Calculated properties

- IrSbAs (No. 14), (001) face, 5.9 Å film: HISS WF 4.7 eV
- TiTa2C2 (C2/c), (110) surface, 17.7 Å film: vdW-DF2 WF 4.2 eV
- Pt4S3Se5, N substituting for Se (N_Se) (site 4 of 5) in a sheet, 6.67% N: GAM (remark: doubtful) WF 5.2 eV
- Y2C, (11-20) film, about 7 Å thick, with Lu for the outermost Y: DFT-PBEsol WF 2.9 eV